DFT results

## orthorhombic MoPt2 (Immm), (110) surface plane, slab thickness = 9.0 Å
GGA-PBEsol results
workfunction: 5.3 eV

## tetragonal CaNiGa6 (P4/mmm)
PBEsol+DMFT results
largest local d moment surviving at long times in the paramagnet: 0.031 Bohr magnetons
max. d-shell μ_inst: 0.959 Bohr magnetons